{"compound": "zinc-blende gallium arsenide", "system": "Ga–N complex (Ga_As–N_As), charge -1, spin 1/2, about C1 symmetry, nucleus: N with 4 Ga at 2.03 to 2.07 Å, part of the defect, 3.96 Å from the atom with the most spin", "method": "r2SCAN on HSE06 geometries", "¹⁴N NQCC [MHz]": -0.57, "Voronoi atomic spin population ρ [electrons]": -0.001}
{"compound": "bare AlN(10-10) surface", "system": "ordered monolayer of the phosphonic acid C10H6F17O3P (R-PO(OH)2 → RPO3H* + H*, R = 1H,1H,2H,2H-perfluorodecyl, H* on a surface anion), molecules packed at 2.59 per nm², 2 to a cell", "method": "r2SCAN+rVV10 on rev-vdW-DF2 geometries", "remark": "this kind of calculation missed its lab check; such changes were mostly too negative; protons moved, so the layer isn't quite the equation's product", "ΔWF upon coating (vacuum-level offset, band bending not included) [eV]": 2.31}
{"compound": "F_i point defect near the interface of a-Al2O3 on a-InGaZn4O7", "system": "in a-InGaZn4O7, 7.0 Å from interface 1, bonded to 1 In + 1 Zn for q = +1 and 1 In + 1 Zn for q = -1", "method": "HSE06", "remark": "one site in one model", "net spin magnetic moment in charge state +1 [Bohr magnetons]": 0.00, "F–Zn bond length, the shortest bond of the F atom, in charge state +1 [Å]": 2.041, "q_IAO(F), charge state +1 [e]": -0.68}
{"compound": "oxygen vacancy in amorphous mixed In–Ga oxide, metal ratio In:Ga = 3:1", "method": "DD-PBE0", "remark": "a learned potential made the glass; not checked against measurements; only 11 of 32 sites gave a value; in r2SCAN it would probably ionise first at most sites; a larger cell would probably lower r2SCAN's barrier at most sites", "standard deviation over sites of the lowest single-hop vacancy migration barrier, charge 0 [eV]": 0.70}
{"compound": "bare ZrN(100) surface", "system": "etch step *Zr + *NH2 + HCl(g) → *Zr-Cl + NH3(g) (HCl turning NH2 into NH3; once the site has reacted with 2 HCl), 1.36 nm^2 surface supercell", "method": "RPBE//r2SCAN+rVV10", "remark": "not checked against measurements; a barrierless path may exist; a better way to the gas may need less; a higher saddle may lie on the way; the saddle covers only a later part of the step", "max_(i<j) (Ej − Ei) along the reaction path, including desorption [eV]": 0.96}
{"compound": "a free-standing (-111) film of 6 cation layers cut from monoclinic (P21/c) Hf0.5Zr0.5O2", "system": "Hf and Zr in alternate planes, with 2 H2O taken up on each face, doped with 1 Ge for Hf per 44 Å² cell, dopants in the outermost cation layer at the face with the higher vacuum level before doping", "method": "PBEsol on r2SCAN+rVV10 geometries", "remark": "not checked against measurements; includes a lasting rearrangement of the host", "energy to incorporate germanium from rutile-structured GeO2 while expelling monoclinic HfO2 [eV per Ge]": 0.463}
{"compound": "Al2O3 (amorphous) contacted on both sides by TaN(001)", "system": "O atom (bonded to 3 Al at 1.80 to 1.90 Å; 3.8 Å into the amorphous Al2O3 from the electrode's outer plane) in a stack", "method": "r²SCAN", "remark": "one small model of the interface; the stack has a lower, rebuilt form", "Bader charge on O in the ground state [e]": -1.72, "occupancy gain of the atom carrying the core hole (states within about ±1 eV of EF)": 0.00}
{"compound": "(Ta, N) co-substituted perovskite SrZrO3 (1 Ta on Zr sites and 1 N on O sites per 8 formula units)", "system": "most stable configuration found, fully relaxed cell, P1 symmetry", "method": "DD-PBE0 on r2SCAN+rVV10 geometries", "remark": "not checked against measurements", "theoretical band-gap energy [eV]": 4.69}
{"compound": "hafnium oxide", "space_group": "Pca21", "system": "Si–vacancy complex (Si_Hf–V_O), charge +1, spin 1/2, on the O site with 4 Hf at a mean 2.18 Å, about C1 symmetry, nucleus: O with 4 Hf at 2.12 to 2.32 Å, 4.11 Å from the atom with the most spin", "method": "r2SCAN on HSE06 geometries", "remark": "the electron may be partly the host's own; in a test radical the isotropic part was over 25% off the all-electron value", "¹⁷O isotropic hyperfine coupling constant [MHz]": -9.34, "¹⁷O dipolar hyperfine coupling T (A∥ = a_iso + 2T) [MHz]": -3.16}
{"compound": "HBr adsorbed on (112)-oriented, Si-terminated tetragonal MoSi2 after prior adsorption of 6.5 Br atoms/nm²", "system": "cell cross-section 1.24 nm^2", "method": "optB88-vdW//rev-vdW-DF2", "remark": "the same calculation in rev-vdW-DF2 missed its lab check on clean surfaces; the surface itself rearranges; the layer has a lower arrangement that the search missed", "binding energy to the surface (negative if bound) [eV]": -0.28, "coverage-induced change in adsorption energy from the clean surface (positive if weaker) [eV]": 0.06}
{"compound": "amorphous SiO2 film surface carrying 4.1 fluorine atoms per nm²", "system": "ligand transfer F* + In(CH3)3 → CH3* + InF(CH3)2, which hands CH3 to a top Si atom (originally bonded to 3 O and 1 F), 1.45 nm^2 surface supercell", "method": "rev-vdW-DF2//r2SCAN+rVV10", "remark": "not checked against measurements; one patch of a glass that a learned potential made; the surface is metastable, as it has a lower form", "E_ads of the reactant prior to reaction (more negative = stronger binding) [eV]": -0.56, "ΔEr from isolated reactants to desorbed products [eV]": 0.00, "reaction energy from the separated reactants to the adsorbed products, before desorption [eV]": -0.57, "product desorption energy [eV]": 0.57}
{"compound": "dissociation of adsorbed OH into adsorbed H and O on Si/Ti-terminated Ti5Si3(0001)", "method": "harmonic transition-state theory on rev-vdW-DF2", "remark": "this method missed its lab check on barriers; the program warned about an electronic state; an adsorbed atom has sunk below the surface", "300 °C reverse rate constant per site at unit coverages, log10(k/s⁻¹)": -12.5}
{"compound": "tungsten", "space_group": "Im-3m", "system": "randomly distributed substitutional V on W sites, concentration of 6.0 per 100 host sites", "method": "LDA on PBEsol geometries", "N(EF) [states/(eV atom)]": 0.43}
{"compound": "cluster of 3 cobalt atoms on the molybdenum (110) surface with half a monolayer of oxygen ordered (2×1) in threefold hollow sites", "system": "minimum-energy geometry found, adsorbate–surface reaction allowed", "method": "r2SCAN+rVV10", "remark": "this method missed its lab check; it reacts with the surface, and a lower structure may well be missing", "energy per atom to break the cluster up completely into isolated adatoms on the surface [eV]": 0.31, "cohesive energy per atom of the adsorbed cluster, including its bonding to the surface, vs. free atoms (positive = bound) [eV]": 3.71}
{"compound": "bare MgO(100)", "system": "N atom (bonded to 2 C and Zr, and to Mg of the surface; N-C 1.46 Å, N-Zr 2.17 Å, N-surface Mg 2.29 Å; one of 2 alike) of intact adsorbed Zr(NMe2)4, coverage 0.71 per nm²", "method": "HSE06 ΔSCF on r2SCAN+rVV10 geometries", "remark": "not checked against measurements", "core-level shift (CLS) of N 1s relative to N with 2 C and one Zr as bonded neighbours in the isolated Zr(NMe2)4 molecule [eV]": -0.52}
{"compound": "CH3CH2I* → CH2CH2I* + H* on Ru(0001) precovered with 4.9 C2H5/nm²", "system": "cell cross-section 1.02 nm^2", "method": "harmonic transition-state theory on r2SCAN+rVV10//rev-vdW-DF2", "remark": "the same calculation in rev-vdW-DF2 missed its lab check on clean surfaces' barriers; the layer has a lower arrangement that the search missed; the barrier may be too high, as the path starts above the reactants' lowest state; the search may have missed a lower arrangement of the layer", "lg(k_fwd/s⁻¹) at 200 °C": 1.4, "lg(k_fwd/s⁻¹) at 300 °C": 3.3, "lg(k_fwd/s⁻¹) at 400 °C": 4.6}